## the reaction H2* + Cl* → HCl* + H* on Al-terminated RuAl(100) precovered with 5.6 Cl per nm², 1.07 nm² cell
harmonic transition-state theory on rev-vdW-DF2 results
remark: this method missed its lab check on clean surfaces' barriers; an adsorbed state may be short-lived; the search may have missed a lower arrangement of the layer
log10(k$_{rev}$/s⁻¹) at 300 °C, per site at unit coverages: 7.9

## Cl-substituted cubic ZnS (F-43m) ([Cl] = 1.6×10²¹ cm⁻³, 6.25% of S sites), non-SOC calculation, ordered array of neutral impurities, host at its undoped r2SCAN lattice constants
LAK on r2SCAN geometries results
remark: not checked against measurements
penetration of the Fermi level into the rigid conduction band of the undoped host filled with as many electrons: 1.079 eV
N(E$_{F}$) of the undoped host with rigid bands filled to the same electron concentration: 8.2e+21 per eV per cm³

## bare AlN (10$\bar{1}$0) substrate, C atom (in C12H10Co2O6; bonded to O and Co; one of 3 alike) of reacted dicobalt hexacarbonyl tert-butylacetylene (rearranged), coverage 0.59 × 10¹⁴ cm⁻²
r2SCAN ΔSCF on r2SCAN+rVV10 geometries results
remark: its lab check passed, but had no case like this; other products may be lower; less sure, as electrons probably drifted into a level that the hole pulls down
C 1s core ionization energy (relative to the vacuum level of the surface with no adsorbate, calibrated using one experimental peak): 292.24 eV

## Zr(NMe2)4 adsorbed on 4H-SiC(0001), with one H on each top Si atom, non-dissociative adsorption, θ = 1.02 nm⁻²
r2SCAN+rVV10 results
remark: not checked against measurements
adsorption energy, defined as E(adsorbate/surface) − E(surface) − E(free adsorbate): -0.62 eV

## SiO$_{2}$ on strained Si$_{0.5}$Ge$_{0.5}$(001), lattice-matched in-plane to Si, Si dangling bond (backed by two Si and one Ge, a model of the Pb1 centre) near the interface, 1.0 Å into the Si0.5Ge0.5 from interface 1, total charge 0, reaction: Si• + HCl → Si-Cl + H
r²SCAN results
remark: one path at one site in one model; a route with other bond changes is lower; not checked against measurements
TS energy referenced to the separated reactants, neutral dangling bond and gas-phase HCl: 1.59 eV

## interstitial Ti in amorphous Hf$_{41}$Si$_{11}$N$_{48}$, initially placed in the largest voids and relaxed, averaged over sites
RPBE on r2SCAN geometries results
remark: not checked against measurements; a learned potential made the glass
solution energy referenced to bulk Ti: 0.03 eV

## tetragonal rutile O$_{2}$Sn, Sc substituting for Sn, charge 0, spin 1/2, about Cs symmetry, nucleus: Sn with 6 O at 2.01 to 2.18 Å, 2.18 Å from the atom with the most spin
DD-PBE0 on HSE06 geometries results
remark: the isotropic part lacks core polarization
isotropic ¹¹⁹Sn hyperfine coupling constant A$_{iso}$: 101 MHz
¹¹⁹Sn dipolar hyperfine coupling T (A∥ = a$_{iso}$ + 2T): 5.44 MHz

## monoclinic ZrO2 in P21/c, Sc on Zr's site next to a vacancy of O, charge -1, on the O site with 4 Zr at 2.15 to 2.27 Å, atom: Zr with 6 O at 2.07 to 2.23 Å, 2.2 Å from the defect
r2SCAN ΔSCF results
remark: such values missed their lab check, which had only other elements
Zr 3d binding energy shift with respect to the pristine bulk: -1.20 eV
initial-state term of ΔE$_{B}$(Zr 3d) (defective minus perfect crystal): -0.64 eV
ΔE$_{B}$(Zr 3d) due to final-state effects (vs. the pristine host): -0.56 eV

## Au in Fm-3m, cleavage on the (110) plane, cut between atomic planes 1.46 Å apart
r²SCAN results
rigid decohesion energy at an opening of 1.4 Å: 1.548 J m-2
rigid decohesion energy at an opening of 1.9 Å: 1.899 J m-2
rigid decohesion energy at an opening of 2.6 Å: 2.154 J m-2
rigid decohesion energy at an opening of 3.6 Å: 2.277 J m-2
unrelaxed cleavage energy at full separation: 2.309 J m-2

## alpha-Al$_{2}$O$_{3}$, Mo at an interstitial site, charge +1, spin 1/2, about Ci symmetry, nucleus: Al with 6 O at 1.84 to 1.97 Å, 3.69 Å from the atom with the most spin, mean of 2 alike
HSE results
remark: the isotropic part lacks core polarization
aluminum-27 A-tensor principal value closest to zero: 8.00 MHz
aluminum-27 A-tensor principal value ranked second by magnitude: 8.08 MHz
largest-magnitude principal value of the ²⁷Al hyperfine tensor: 10.5 MHz

## a-SiO$_{2}$ at a surface coverage of 4.1 OH/nm², reaction O-H* + O-GaCl2* → (O)2GaCl* + HCl (later ligand exchange; following O-H* + GaCl3 → O-GaCl2* + HCl; the grafted Ga is bonded to one O and one OH of the surface), calculated in a cell of 1.45 square nanometers
HSE06-D3(BJ)//r2SCAN+rVV10 with a ωB97M-V cluster correction results
remark: not checked against measurements; one patch of a glass that a learned potential made; other bonds change too
ΔE$_{rxn}$ (to separated products): 1.81 eV
reaction energy with the products still adsorbed: 1.19 eV
energy change on desorption of the product molecule (adsorbed → gas): 0.61 eV

## ordered Ga$_{0.125}$Al$_{0.875}$N in Cm, no. 8, Li substituting for Ga, ordered phase of the alloy
DD-RSH-CAM results
shortest Li–N separation, defect charge +3: 1.82 Å
displacement of Li from the lattice site in charge state +3: 0.53 Å
shortest Li–N separation, defect charge +1: 1.85 Å
displacement of Li from the lattice site in charge state +1: 0.15 Å
shortest Li–N separation, defect charge 0: 1.87 Å
displacement of Li from the lattice site in charge state 0: 0.24 Å

## Pca2₁ HfO$_{2}$ with 3.12% Be on cation sites, compensated by vacancies on 1.56% of O sites, uniform switching through the tetragonal structure, (001) film, ε$_{biax}$ = +2%, one quasirandom Hf$_{31}$BeO$_{63}$ cell
r2SCAN+rVV10 results
remark: not checked against measurements; the tetragonal structure is no minimum here, so the path may pass by others
ΔE(reversed − initial), same dopant site occupancy: 2.7 meV per formula unit
c-axis spontaneous polarization, half the polarization change on switching: 42.5 μC/cm2

## amorphous In-Ga-Zn-O (In:Ga:Zn = 1:2:1), O atom (bonded to 1 In, 1 Ga and 1 Zn; 3.17 Å from the defect) at an O vacancy (charge 0; the missing O was bonded to 1 In and 2 Ga; nearest metals Ga at 1.6 Å, Ga at 1.6 Å, In at 2.9 Å, Ga at 3.1 Å and Zn at 3.1 Å)
LAK on r2SCAN geometries results
remark: such values missed their lab check; a learned potential made the glass
NQCC C_Q for ¹⁷O: 4.98 MHz

## parallel bilayer of Bi2SeTe2 midway between AbCaB CaBcA and AbCaB AbCaB stacking, stacking sequence read from the bottom up, capital letters denote anions
optB86b-vdW results
remark: not checked against measurements; sensitive to the choice of valence shells
energy relative to AbCaB CaBcA stacking: 46.05 meV per unit cell
interlayer gap Δz between the interfacial atomic planes: 3.177 Å

## amorphous In-Ga-Zn oxide (In:Ga:Zn = 2:1:1), Ga atom (bonded to 4 O; 3.74 Å from the defect) at an O vacancy holding one H (charge -1; as H on metal; the missing O was bonded to 1 Ga and 2 Zn; nearest metals Zn at 1.6 Å, Ga at 1.6 Å, Zn at 2.6 Å, Zn at 2.7 Å and Zn at 3.4 Å)
LAK on r2SCAN geometries results
remark: such values missed their lab check; a learned potential made the glass; it may ionize in a larger cell; metals trap two of the electrons, and in HSE06 such forms are almost never as stable as charge +1
C_Q (e²qQ/h) of ⁷¹Ga: -9.2 MHz

## AuAl in P21/m, O at a vacancy of Au near Au on Al's site, replacing one 2e Al atom whose nearest neighbor is Au at 2.59 Å, cell with β = 92°
r²SCAN results
remark: not checked against measurements
formation energy relative to that of interstitial O next to a vacancy of Al, vacancy on the 2e Al site whose nearest neighbor is Au at 2.59 Å: -1.17 eV

## cubic AsGa, Mg substituting for Ga paired with Li at an interstitial site, charge 0, atom: Mg with 4 As at 2.52 to 2.60 Å and 1 Li at 2.89 Å, part of the defect
r2SCAN ΔSCF results
remark: such values missed their lab check, which had only other elements; one k-point can split like atoms by about 0.3 eV; the frozen core may make Mg's shifts 10 to 20% too large
Mg 2p core-level shift with respect to Mg_Ga in the -1 charge state: 0.36 eV
Mg 2p initial-state CLS vs. Mg_Ga (q = -1): 0.37 eV
final-state contribution to the Mg 2p core-level shift relative to Mg on the Ga site in charge state -1: -0.01 eV

## one Sr atom on free-standing monolayer 1H-MoS2 with three empty S columns about one ring, at the transition state for passing through
r2SCAN+rVV10 results
atom–sheet distance, measured from the sheet's mid-plane: 0.01 Å
Bader effective charge of Sr, positive for electron loss: 1.15 e
site-projected moment of Sr (Hirshfeld scheme): 0.07 μB
total magnetic moment: 0.0 μB
minimum Sr–Mo distance: 2.49 Å
minimum Sr–S distance: 2.91 Å

## rhombohedral AlLaO$_{3}$ in R$\bar{3}$c, no. 167, Mg substituting for Al paired with N substituting for O, ground-state configuration in each charge state
HSE results
remark: rough, as the host's stress is far from linear; the supercell may bias an open shell's anisotropy; not checked against measurements
change in defect formation energy at -1.5% volumetric strain under hydrostatic deformation, charge state +3, Fermi level at the VBM: 342 meV
change in defect formation energy at +1.5% volumetric strain under hydrostatic deformation, charge state +3, Fermi level at the VBM: -346 meV
E$_{form}$(ε$_{biax}$ = +2%) − E$_{form}$(ε$_{biax}$ = 0), (001) plane, q = +3, E$_{F}$ = E$_{V}$: -369 meV
change in defect formation energy at -1% strain under uniaxial stress along [100] for charge state +3, most favorable orientation, Fermi level at the VBM: 120 meV
change in defect formation energy at +1% strain under uniaxial stress along [100] for charge state +3, most favorable orientation, Fermi level at the VBM: -52 meV

## Mg on Ga's site near the interface of Al2O3 on Al0.25Ga0.75N(0001), 3.5 Å into the Al0.25Ga0.75N from interface 1, the Ga face, (0001), of Al0.25Ga0.75N against Al2O3
TASK results
remark: one site in one model; the same calculation in HSE06 missed its lab check
Fermi level position above the Al$_{0.25}$Ga$_{0.75}$N VBM where the stable charge state changes between 0 and -1: 0.07 eV

## AlAs in F-43m, Cu on Al's site at the Al core of the 90° Shockley partial, Burgers vector 1/6⟨112⟩, line along ⟨110⟩, glide plane (111), core structure: glide set, with the double-period reconstruction, one defect per 16.1 Å of line
r²SCAN results
remark: not checked against measurements; includes the potential of a charged line, which depends on the cell
charge transition level ε(+2/+1) at the dislocation core, relative to the bulk VBM: 0.87 eV
charge transition level ε(+1/0) at the dislocation core, relative to the bulk VBM: 0.99 eV

## anatase O$_{2}$Ti, Ni substituting for Ti, charge -1, spin 1/2, about D2d symmetry, nucleus: Ni with 6 O at 1.85 to 1.99 Å, part of the defect and with the most spin
DD-PBE0 on HSE06 geometries results
net unpaired spin inside the atomic Voronoi polyhedron: 0.870 electrons

## an antiparallel bilayer of CdI2 sliding from AbC AcB to AbC BaC stacking, sites lettered from the bottom, anions in capitals
LDA results
remark: the same calculation in r2SCAN+rVV10 missed its lab check
shear domain wall width (Frenkel-Kontorova model): 2.83 nm